First-principles data

| Compound | Symmetry | Functional | Calculated band-gap energy [eV] |
|---|---|---|---|
| Cs2NaInClF5 | I4mm | DFT-HSE06 | 5.99 |